DFT results

1. indium zinc oxide (amorphous, 1 In per 3 Zn), O atom (bonded to 1 In and 3 Zn at 1.97 to 2.22 Å), sample 6, generated by quenching, no defect introduced: LAK on r²SCAN geometries (remark: such values missed their lab check; a learned potential made the glass) NQCC C_Q for ¹⁷O -2.73 MHz
2. gallium zinc oxide (amorphous, 2 Ga per 1 Zn), O atom (bonded to 2 Ga and 2 Zn; 2.92 Å from the defect) at an O vacancy (charge +2; the missing O was bonded to 2 Ga and 1 Zn; nearest metals Zn at 2.2 Å, Ga at 2.9 Å, Ga at 3.4 Å, Ga at 3.4 Å and Zn at 3.4 Å): LAK on r²SCAN geometries (remark: such values missed their lab check; a learned potential made the glass; includes a lasting rearrangement of the glass) NQCC C_Q for ¹⁷O 2.64 MHz
3. indium zinc oxide (amorphous, 1 In per 5 Zn), O atom (bonded to 1 In and 3 Zn at 1.94 to 2.11 Å), sample 3, generated by quenching, no defect introduced: r²SCAN with semicore states (remark: such values missed their lab check; a learned potential made the glass; the sign means little, as η is near 1) NQCC C_Q for ¹⁷O -2.18 MHz
4. amorphous oxide with a metal composition of In:Ga:Zn = 2:3:1, O atom (bonded to 2 In and 1 Ga; 3.92 Å from the defect) at interstitial H (charge -1; as H on metal; nearest metals In at 1.7 Å, In at 3.0 Å, Ga at 3.1 Å, Ga at 3.3 Å and Ga at 3.6 Å): LAK on r²SCAN geometries (remark: such values missed their lab check; a learned potential made the glass; usually not the lowest form at this charge) NQCC C_Q for ¹⁷O 4.56 MHz
5. indium zinc oxide (amorphous, 1 In per 1 Zn), O atom (bonded to 3 In and 1 Zn; 3.00 Å from the defect) at an O vacancy with one H 3.4 Å away (charge -1; as H on metal; the missing O was bonded to 3 In and 1 Zn; the metals nearest to the vacant site are Zn at 1.6 Å, In at 1.9 Å, In at 1.9 Å, In at 2.8 Å and In at 3.4 Å): HSE06 on r²SCAN geometries (remark: such values missed their lab check; a learned potential made the glass; it may ionize in a larger cell; metals trap two of the electrons, and in HSE06 such forms are almost never as stable as charge +1) NQCC C_Q for ¹⁷O -1.29 MHz
6. amorphous oxide with a metal composition of In:Ga:Zn = 3:1:1, O atom (bonded to 3 In; 2.84 Å from the defect) at an O vacancy with one H 2.9 Å away (charge -1; as H on metal; the missing O was bonded to 2 In, 1 Ga and 1 Zn; the metals nearest to the vacant site are In at 1.4 Å, Ga at 1.7 Å, In at 2.5 Å, Zn at 2.5 Å and In at 3.6 Å): HSE06 on r²SCAN geometries (remark: such values missed their lab check; a learned potential made the glass; metals trap two of the electrons, and in HSE06 such forms are almost never as stable as charge +1) NQCC C_Q for ¹⁷O 5.64 MHz
7. indium gallium oxide (amorphous, 2 In per 1 Ga), O atom (bonded to 2 In and 2 Ga; 3.07 Å from the defect) at an O vacancy (charge 0; the missing O was bonded to 4 In; nearest metals In at 1.7 Å, In at 1.9 Å, In at 2.3 Å, In at 2.4 Å and Ga at 3.5 Å): DFT-r2SCAN (remark: such values missed their lab check; a learned potential made the glass; it may ionize in a larger cell) NQCC C_Q for ¹⁷O 2.29 MHz, asymmetry parameter of the nuclear quadrupole interaction 0.25
8. amorphous oxide with a metal composition of In:Ga:Zn = 5:1:6, O atom (bonded to 4 In; 3.51 Å from the defect) at an O vacancy holding two H (charge +2; as one H on metal and a hydroxyl; the missing O was bonded to 2 In and 1 Ga; nearest metals Ga at 1.8 Å, In at 2.3 Å, In at 2.4 Å, Zn at 3.4 Å and Zn at 3.7 Å): HSE06 on r²SCAN geometries (remark: such values missed their lab check; a learned potential made the glass) NQCC C_Q for ¹⁷O 2.96 MHz
9. indium gallium oxide (amorphous, 1 In per 5 Ga), O atom (bonded to 3 Ga; 2.74 Å from the defect) at an O vacancy (charge +2; the missing O was bonded to 3 Ga; nearest metals Ga at 2.2 Å, Ga at 2.6 Å, Ga at 2.9 Å, Ga at 3.1 Å and Ga at 3.1 Å): LAK on r²SCAN geometries (remark: such values missed their lab check; a learned potential made the glass) NQCC C_Q for ¹⁷O 6.69 MHz
10. amorphous In-Zn oxide (In:Zn = 2:1), O atom (bonded to 3 In; 3.77 Å from the defect) at an O vacancy (charge 0; the missing O was bonded to 3 In and 1 Zn; nearest metals Zn at 1.8 Å, In at 1.8 Å, In at 2.5 Å, In at 2.7 Å and Zn at 3.8 Å): DFT-r2SCAN (remark: such values missed their lab check; a learned potential made the glass; the sign means little, as η is near 1) NQCC C_Q for ¹⁷O 4.33 MHz, asymmetry parameter of the nuclear quadrupole interaction 0.98
11. amorphous In-Ga-Zn oxide (In:Ga:Zn = 3:2:1), O atom (bonded to 1 In, 1 Ga and 1 Zn; 2.96 Å from the defect) at an O vacancy (charge 0; the missing O was bonded to 2 In, 1 Ga and 1 Zn; nearest metals Ga at 1.5 Å, In at 2.1 Å, In at 2.6 Å, Zn at 2.9 Å and Zn at 3.0 Å): HSE06 on r²SCAN geometries (remark: such values missed their lab check; a learned potential made the glass) NQCC C_Q for ¹⁷O 4.39 MHz
12. gallium zinc oxide (amorphous, 1 Ga per 2 Zn), O atom (bonded to 1 Ga and 3 Zn; 4.00 Å from the defect) at interstitial H (charge +1; as a hydroxyl; nearest metals Zn at 2.3 Å, Zn at 2.4 Å, Ga at 2.5 Å, Zn at 2.5 Å and Zn at 2.5 Å): LAK on r²SCAN geometries (remark: such values missed their lab check; a learned potential made the glass) NQCC C_Q for ¹⁷O -3.30 MHz
13. amorphous-phase Ga2O3, O atom (bonded to 4 Ga at 1.92 to 2.29 Å), sample 7, generated by quenching, no defect introduced: r²SCAN with semicore states (remark: such values missed their lab check; a learned potential made the glass) NQCC C_Q for ¹⁷O 4.00 MHz
14. amorphous-phase In2O3, O atom (bonded to 4 In at 2.12 to 2.24 Å), sample 7, generated by quenching, no defect introduced: r²SCAN with semicore states (remark: such values missed their lab check; a learned potential made the glass) NQCC C_Q for ¹⁷O -1.63 MHz
15. amorphous In-Ga-Zn oxide (In:Ga:Zn = 1:4:1), O atom (bonded to 2 In and 2 Ga; 3.29 Å from the defect) at an O vacancy holding one H (charge +1; as H on metal; the missing O was bonded to 1 In, 1 Ga and 2 Zn; nearest metals Zn at 1.9 Å, Zn at 1.9 Å, In at 2.2 Å, Ga at 2.5 Å and Ga at 3.6 Å): LAK on r²SCAN geometries (remark: such values missed their lab check; a learned potential made the glass) NQCC C_Q for ¹⁷O -2.43 MHz
16. amorphous In-Ga-Zn oxide (In:Ga:Zn = 1:2:1), O atom (bonded to 2 In and 1 Ga; 3.32 Å from the defect) at an O vacancy with one H 2.3 Å away (charge -1; as H on metal; the missing O was bonded to 1 In, 2 Ga and 1 Zn; the metals nearest to the vacant site are Ga at 1.6 Å, In at 1.7 Å, Ga at 2.5 Å, Zn at 2.6 Å and In at 3.7 Å): DFT-r2SCAN (remark: such values missed their lab check; a learned potential made the glass; metals trap two of the electrons, and in HSE06 such forms are almost never as stable as charge +1) NQCC C_Q for ¹⁷O 4.21 MHz, asymmetry parameter of the nuclear quadrupole interaction 0.45